Simulation summary

When the (10-10) surface plane of CuMg5 [P-62m] (d_slab = 18.4 Å) is calculated with TM, the theoretical band gap is 0.00 eV.
We ran rVV10 on W substituting for Sb in Sb2Se2Te [R-3m] (on 1 of 14 sublattice sites) and found that its net spin moment of the cell is 2.955 μB and its largest spin moment on one atom is 1.428 μB.